Computed values

gaseous ZnH, name: zinc monohydride by ωB97M-V without VV10//ωB97X-D3(BJ) -> permanent dipole moment (PDM) 0.55 D
CH3NC(CH2)NCH3(ads) on Ru(10-11) by RPBE//rev-vdW-DF2 (remark: the same calculation in rev-vdW-DF2 missed its lab check) -> E_form (ref. CH4(g), NH3(g), H2(g)) 5.10 eV
B–Mo pair (neutral atoms, isolated), for the lowest-energy unrestricted determinant found by scalar-relativistic r²SCAN -> number of excess majority-spin electrons at a distance of 1.6 Å 3
the 180° domain wall on (31-40) in wurtzite LiI, an IDB* with a kink every 3½ cells, whose step moves those kinks, at -3% biaxial strain across the polar axis by r²SCAN+rVV10 -> mean Li bond length in the bulk-like region of a domain 2.723 Å, ⟨d(Li)⟩ at the DW 2.720 Å, mean bond length about Li atoms at the energy maximum along the wall-migration path 2.714 Å
bare (001) surface of C54-TiSi2, surface Ti atom (bonded to 6 Si, and to 2 F of the adsorbate; level with the adsorbate-free surface's top heavy atom) beside intact adsorbed MoF6, surface coverage 0.64 nm⁻² by r²SCAN ΔSCF on r²SCAN+rVV10 geometries (remark: its lab check passed, but had no case like this; the thin slab distorts; the surface is metastable, as it has a lower form; partly dissociated, with a bond stretched by over 18%; at best metastable, as a reacted form is lower; a bond of the surface opens) -> Ti 2p3/2 CLS relative to the substrate component 0.99 eV, initial-state term of ΔE_B(Ti 2p3/2) relative to the substrate line 1.37 eV, Ti 2p3/2 XPS shift due to final-state effects, measured from the substrate's own peak -0.38 eV
α-quartz GeO2 [#152], As-on-O substitution by DFT (r2SCAN) -> nearest-neighbour As–O distance, charge state +5 1.90 Å, magnitude of the As displacement from its lattice site for defect charge +5 1.79 Å, nearest-neighbour As–O distance, charge state +3 1.72 Å, magnitude of the As displacement from its lattice site for defect charge +3 1.88 Å, nearest-neighbour As–O distance, charge state +1 1.82 Å, magnitude of the As displacement from its lattice site for defect charge +1 1.10 Å
Mn–Ir pair (neutral atoms, isolated), lowest state found, referenced to the free atoms by scalar-relativistic ωB97M-V (remark: not checked against measurements) -> interaction energy at a separation of 0.3 Å 10567.3 eV, interaction energy at a separation of 0.35 Å 7013.1 eV, interaction energy at a separation of 0.4 Å 4753.5 eV, interaction energy at a separation of 0.45 Å 3322.3 eV, interaction energy at a separation of 0.5 Å 2388.4 eV, interaction energy at a separation of 0.6 Å 1297.1 eV
SiH3(NiPr2) on clean Cu(111), non-dissociative adsorption, θ = 1.14 nm⁻² by r²SCAN+rVV10 (remark: this method missed its lab check; at best metastable, as a reacted form is lower in r2SCAN+rVV10) -> adsorption energy (negative if bound) -1.21 eV
single Si atom adsorbed on Ti(0001) by transition-state theory on r²SCAN+rVV10 with PBEsol's prefactor (remark: this method missed its lab check on barriers; the prefactor is assumed, and may be tenfold off) -> per-path rate constant for adatom exchange with a surface atom at 25 °C 3.4e-06 s⁻¹, per-path rate constant for adatom exchange with a surface atom at 100 °C 0.016 s⁻¹, per-path rate constant for adatom exchange with a surface atom at 250 °C 240 s⁻¹, per-path rate constant for adatom exchange with a surface atom at 400 °C 50000 s⁻¹
PdO⁺ → Pd⁺ + O in the gas phase by ωB97M-V//ωB97X-D3(BJ) (remark: not checked against measurements; includes a large, rough spin-orbit shift) -> D(0 K) 1.53 eV
wurtzite AlN with Sc on 12.5% of the cation sites, stress-free, one quasi-random Al42Sc6N48 cell, uniform polarization reversal through the layered hexagonal structure by DFT (PBEsol) (remark: not checked against measurements) -> barrier height for polarization switching 131.9 meV per formula unit, energy offset of the reversed-polarization state from the starting state, without dopant migration 1.0 meV per formula unit
Si(110) surface with each topmost Si atom bonded to one H atom, etch step (*Si)(*SiH)2SiH + HBr(g) → (*SiH)2SiHBr + *SiH (HBr breaking the Si-Si back bond), lateral cell size: 1.25 nm² by transition-state theory on RPBE//r²SCAN+rVV10 (remark: r2SCAN+rVV10 missed its lab check on barriers) -> log₁₀[r(1 Torr, 25 °C)/s⁻¹] for reaction from the gas phase (r per free site) -38.8, log₁₀[r(1 Torr, 250 °C)/s⁻¹] for reaction from the gas phase (r per free site) -20.8, log₁₀[r(1 Torr, 600 °C)/s⁻¹] for reaction from the gas phase (r per free site) -11.1
isolated slab with 6 metal-atom layers built from bulk ferroelectric Pca21 HfO2 in the (101) orientation, c as the polar axis, uptake of 3 H2O per surface plus transfer of 1 H⁺ from the positive to the negative surface, cell area 36 Å² by LDA on r²SCAN+rVV10 geometries (remark: not checked against measurements) -> surface energy σ (mean of both faces, relative to the crystal and free H2O at 0 K) -0.47 J/m2, E − E_ref (ref.: bulk monoclinic P21/c with isolated H2O at 0 K) -127.7 meV per cation, E(parent bulk) − E(monoclinic P21/c bulk) 48.6 meV per cation, ΔE_ads per cell for H2O on the clean film (negative for exothermic adsorption) -12.082 eV
wet-chemical scission of the organosilicate low-k model compound SiF3–CH3 at its Si–C bond by OH⁻ plus N(CH3)4⁺ in aqueous medium, 3 extra explicit H2O, [preassociated etchant] = 1 M, associative mechanism by ωB97M-V/C-PCM//B3LYP-D4 (remark: this method missed its lab check) -> G_rel of the reactant complex (RC) at 25 °C, with the infinitely separated reactants set to zero 38.5 kJ mol⁻¹, Gibbs free energy difference ΔG at 25 °C of transition state 1 (Si-O formation accompanied by H transfer) with respect to the sum of the isolated reactants 39.6 kJ mol⁻¹, ΔG_IM relative to the sum of the isolated reactants (adduct intermediate, T = 25 °C) -62.6 kJ mol⁻¹, Gibbs energy of the second transition state relative to the separated reactants (Si-O forms, Si-C breaks and H transfer, 25 °C) 85.6 kJ/mol, ΔG(separated reactants → product complex) at 25 °C -161.7 kJ mol⁻¹
gallium zinc oxide (amorphous, 5 Ga per 1 Zn), O atom (bonded to 3 Ga; 2.84 Å from the defect) at an O vacancy holding two H (charge 0; as two H on metals; the missing O was bonded to 2 Ga and 2 Zn; nearest metals Zn at 1.8 Å, Ga at 2.0 Å, Ga at 2.1 Å, Zn at 2.3 Å and Ga at 3.3 Å) by LAK on r²SCAN geometries (remark: such values missed their lab check; a learned potential made the glass) -> ¹⁷O NMR quadrupolar coupling parameter C_Q -4.84 MHz
CH3CHOH adsorbed on Co(0001) by r²SCAN+rVV10//rev-vdW-DF2 (remark: the same calculation in rev-vdW-DF2 missed its lab check) -> E_form (ref. CH4(g), H2O(g), H2(g)) 1.75 eV
the reaction Ru(acac)2(CO)2(g) + 3/2 SiH3Cl(g) → RuSi(s) + 4/5 CH2CCCCH2(g) + 1/2 SiHCl3(g) + 2 CH3CHO(g) + 4 CO(g) + 17/5 H2(g), acac: acetylacetonate by RPBE//rev-vdW-DF2 (remark: this method missed its lab check, putting depositions too far uphill) -> electronic reaction energy ΔE_r 6.09 eV, reaction Gibbs energy at 200 °C with all gaseous species at partial pressures of 1 bar -0.66 eV, reaction Gibbs energy at 300 °C with all gaseous species at partial pressures of 1 bar -1.87 eV, reaction Gibbs energy at 400 °C with all gaseous species at partial pressures of 1 bar -3.09 eV
[Sr(HPO4)(H2O)7] species in an aqueous medium, square antiprismatic, singlet, ligand bound by 1 phosphoryl O, protonated at phosphoryl O; ligand, in any protonation state: phosphate by ωB97M-V/SMD//B3LYP-D4 with no outer waters -> Wiberg bond order from Sr to the ligand's phosphoryl O 0.05, lowest Sr–O(H2O) WBI 0.04, largest Sr–O(water) Wiberg bond index 0.05
clean Si(001)-2×1, with its top three layers of Ge, reaction Ge2H6(g) → GeH3* + GeH3* (dissociative adsorption; the two halves go to facing atoms of two dimer rows) at whichever two nearby dimer atoms give the lowest path (bare Ge and bare Ge), 2.36 nm² cell by transition-state theory on r²SCAN+rVV10 (remark: this method missed its lab check on barriers) -> log10 of the rate constant in s⁻¹ from the adsorbed state at 800 °C 8.9, log10 of the rate constant in s⁻¹ from the adsorbed state at 1000 °C 9.4
*C2H4 → *CH2CH + *H on the Co/Si-terminated CoSi(100) facet by optB88-vdW//rev-vdW-DF2 (remark: not checked against measurements) -> reaction energy relative to isolated adsorbed species, without coadsorbate interactions 0.16 eV
an isolated pair of neutral H and Re atoms, lowest electronic state found by scalar-relativistic r²SCAN -> relative energy E_rel of the second-lowest vs. the lowest electronic configuration found at 0.7 Å 0.71 eV, relative energy E_rel of the second-lowest vs. the lowest electronic configuration found at 0.8 Å 0.64 eV, relative energy E_rel of the second-lowest vs. the lowest electronic configuration found at 0.9 Å 0.58 eV, relative energy E_rel of the second-lowest vs. the lowest electronic configuration found at 1 Å 0.55 eV, relative energy E_rel of the second-lowest vs. the lowest electronic configuration found at 1.1 Å 0.52 eV, relative energy E_rel of the second-lowest vs. the lowest electronic configuration found at 1.2 Å 0.50 eV
isolated Pt atom on suspended single-layer h-BN containing a V_B, strained 6% biaxially in tension by RPBE on r²SCAN+rVV10 geometries (remark: the same calculation in r2SCAN+rVV10 missed its lab check) -> binding energy at the most stable site, relative to the free atom (positive = bound) 6.56 eV, E_TS − E_free atom for penetration through the sheet -6.05 eV, energy at the most stable site relative to an adatom on the pristine sheet -5.09 eV, E_TS for penetration vs. adatom on the pristine sheet -4.58 eV
amorphous indium gallium zinc oxide with an atomic ratio of In:Ga:Zn = 3:1:1, O atom (bonded to 4 In at 2.13 to 2.30 Å), quenched structure 4, no defects by r²SCAN with semicore states (remark: such values missed their lab check; a learned potential made the glass) -> ¹⁷O NMR quadrupolar coupling parameter C_Q 2.07 MHz
the second transition state in the aqueous cleavage of the Si-O bond of Si(OH)F2-OSiH3 (a cluster model of SiO2) by F⁻, 3 further explicit waters, etchant at 1 mol/L, associative path; at this point: Si-O forms by ωB97M-V/SMD//B3LYP-D4 -> Si(central)–O(leaving) Wiberg index 0.64, IAO-derived charge of the silicon center 1.98 e, partial charge on the leaving oxygen from intrinsic atomic orbital analysis -1.03 e, Si-O Wiberg bond order (forming bond) 0.09